* monoclinic ZrO2, Rh_Zr, charge +1, spin 1, about C1 symmetry, nucleus: O with 1 Rh at 2.14 Å and 3 Zr at 2.17 to 2.45 Å, 2.14 Å from the atom with the most spin: HSE06 hybrid DFT ¹⁷O A-tensor eigenvalue of smallest magnitude 0.47 MHz, oxygen-17 hyperfine interaction tensor eigenvalue with the middle absolute value 1.42 MHz, ¹⁷O A-tensor eigenvalue of largest magnitude -9.11 MHz, core contribution to the ¹⁷O Fermi contact term 1.82 MHz
* monoclinic HfO2 (P21/c), Sc on Hf's site, charge +1, spin 1, about C1 symmetry, nucleus: O with 3 Hf at 2.04 to 2.21 Å, 2.64 Å from the atom with the most spin: HSE06 hybrid DFT (remark: a lower, rearranged state exists) ¹⁷O A-tensor eigenvalue of smallest magnitude -0.64 MHz, oxygen-17 hyperfine interaction tensor eigenvalue with the middle absolute value -1.55 MHz, ¹⁷O A-tensor eigenvalue of largest magnitude -20.6 MHz, core contribution to the ¹⁷O Fermi contact term 5.71 MHz
* quartz (SiO2) (P3221, trigonal), nearest-neighbor N_O–Na_i pair, charge -1, spin 1/2, about C1 symmetry, nucleus: O with 2 Si at 1.59 to 1.76 Å and 1 Na at 2.27 Å, 1.76 Å from the atom with the most spin: HSE06 hybrid DFT (remark: this charge is never the stable one) ¹⁷O A-tensor eigenvalue of smallest magnitude -152 MHz, oxygen-17 hyperfine interaction tensor eigenvalue with the middle absolute value -154 MHz, ¹⁷O A-tensor eigenvalue of largest magnitude -202 MHz, core contribution to the ¹⁷O Fermi contact term 10.2 MHz
* HfZrO4 (Pc, monoclinic), nearest-neighbor La_Zr–Ta_Hf pair, polar orthorhombic phase, Hf and Zr in alternate (001) planes, charge -1, spin 1/2, about C1 symmetry, nucleus: O with 1 Ta at 2.07 Å, 2 Zr at 2.13 to 2.25 Å and 1 Hf at 2.29 Å, 2.07 Å from the atom with the most spin: HSE06 hybrid DFT ¹⁷O A-tensor eigenvalue of smallest magnitude 4.33 MHz, oxygen-17 hyperfine interaction tensor eigenvalue with the middle absolute value -4.34 MHz, ¹⁷O A-tensor eigenvalue of largest magnitude 6.00 MHz, core contribution to the ¹⁷O Fermi contact term 0.68 MHz